compound, symmetry, system, lab value, method, shear sound speed (polycrystalline) [km/s], θ_D from elastic constants [K]
layered hexagonal AlN, P63/mmc, started as P63/mmc, "AlN (P63mc): transverse speed of sound = 6.27 km/s (ceramic, density 3.23 g/cm3); AlN (hexagonal, P63mc): Debye temperature = 950 K (from elastic constants, from polycrystalline elastic constants)", GGA-PBEsol, 5.939, 919.1